DFT results

DFT (PBEsol) run on Sn2AlIn2Mg [No. 72] (remark: without LO-TO splitting) finished: highest optical phonon frequency at Γ = 237 cm⁻¹
MACE-MPA-0 (machine-learned potential) run on RhBaO6I [No. 149] (remark: without LO-TO splitting) finished: highest optical phonon frequency at Γ = 582 cm⁻¹
MACE-MPA-0 (machine-learned potential) run on Al3InAsSb3 [No. 38] (remark: without LO-TO splitting) finished: highest optical phonon frequency at Γ = 307 cm⁻¹
DFT (PBEsol) run on SnCuSb [No. 156] (remark: without LO-TO splitting) finished: highest optical phonon frequency at Γ = 190 cm⁻¹
DFT (LDA) run on Cu2SrBaS2F2 [No. 99] (remark: without LO-TO splitting) finished: highest optical phonon frequency at Γ = 333 cm⁻¹
DFT (PBEsol) run on CaInBr6 [Fm-3m] (remark: without LO-TO splitting) finished: highest optical phonon frequency at Γ = 189 cm⁻¹
MACE-MPA-0 (machine-learned potential) run on MnLiNa2H6 [No. 164] (remark: without LO-TO splitting) finished: highest optical phonon frequency at Γ = 1604 cm⁻¹
rVV10 run on SnF4 [No. 15], at p = 2 GPa (remark: without LO-TO splitting) finished: highest optical phonon frequency at Γ = 505 cm⁻¹
SevenNet-0 (machine-learned potential) run on CaP2O4 [No. 139] (remark: without LO-TO splitting) finished: highest optical phonon frequency at Γ = 1100 cm⁻¹
PET-OMat-S (machine-learned potential) run on Sr2NCl [No. 166] (remark: without LO-TO splitting) finished: highest optical phonon frequency at Γ = 365 cm⁻¹
DFT (PBEsol) run on cubic HgCsCl3 (remark: without LO-TO splitting) finished: highest optical phonon frequency at Γ = 225 cm⁻¹
PET-MAD-S 1.6 (machine-learned potential) run on PbHf3C2 [No. 194] (remark: without LO-TO splitting) finished: highest optical phonon frequency at Γ = 573 cm⁻¹
rVV10 run on C5H6N2S5 [P-1] (remark: without LO-TO splitting) finished: highest optical phonon frequency at Γ = 3223 cm⁻¹
MACE-MPA-0 (machine-learned potential) run on InBPAs [No. 31] (remark: without LO-TO splitting) finished: highest optical phonon frequency at Γ = 461 cm⁻¹
DFT (r2SCAN) run on Al3Ag3Co2 [No. 123] (remark: doubtful; without LO-TO splitting) finished: highest optical phonon frequency at Γ = 310 cm⁻¹
PET-OMat-S (machine-learned potential) run on BeTl2SiTe4 [Fmm2] (remark: without LO-TO splitting) finished: highest optical phonon frequency at Γ = 426 cm⁻¹
DFT (r2SCAN) run on Mn2GeSe4 [I-42m] (remark: doubtful: it relaxed to a cell whose proportions differ from the given one's by over 8%; without LO-TO splitting) finished: highest optical phonon frequency at Γ = 272 cm⁻¹
PET-OMat-S (machine-learned potential) run on InNi2CoSb [No. 156] (remark: without LO-TO splitting) finished: highest optical phonon frequency at Γ = 285 cm⁻¹
PET-MAD-S 1.6 (machine-learned potential) run on GaBaGeF [No. 129] (remark: without LO-TO splitting) finished: highest optical phonon frequency at Γ = 263 cm⁻¹
DFT (PBEsol) run on ScMnCu2 [P4/mmm] (remark: without LO-TO splitting) finished: highest optical phonon frequency at Γ = 272 cm⁻¹
PET-OMat-S (machine-learned potential) run on NaAg2PS4 [I-42m] (remark: without LO-TO splitting) finished: highest optical phonon frequency at Γ = 490 cm⁻¹
MACE-MPA-0 (machine-learned potential) run on V3Pd2Pt [P4/mmm] (remark: without LO-TO splitting) finished: highest optical phonon frequency at Γ = 236 cm⁻¹
DFT (r2SCAN) run on WNi [No. 221] (remark: without LO-TO splitting) finished: highest optical phonon frequency at Γ = 34 cm⁻¹
MACE-MPA-0+D3(BJ) (machine-learned potential) run on CuSiPS [No. 160] (remark: without LO-TO splitting) finished: highest optical phonon frequency at Γ = 469 cm⁻¹